DFT results

When the (010) surface of Y3Sc2AlN6 (C2/m) (9.8 Å film) is calculated with HISS (remark: doubtful: it includes the strain energy of another functional's geometry), the surface formation energy is 2.38 J m⁻². We ran optPBE-vdW on neutral Si on the Fe site in cubic Fe8 Mn3 Si5 (Pm-3m, cubic) (32-atom host supercell, chemical potentials taken from the elemental phases) (remark: doubtful: it includes the strain energy of another functional's geometry) and found that its formation energy is 2.26 eV. We ran PBEsol+SOC on orthorhombic Mg1 O3 V1 (Cmcm, orthorhombic) and found that its maximum spin magnetic moment on a single atom is 0.992 Bohr magnetons and its max. abs. orbital moment on a single atom is 0.023 Bohr magnetons. When neutral Zn on the Cd site (site 1 of 3) in monoclinic ordered Cd0.75Zn0.25Se0.75Te0.25 (Pm, monoclinic) (32-atom host supercell, chemical potentials taken from the elemental phases) is calculated with HSE, the formation energy is -0.08 eV.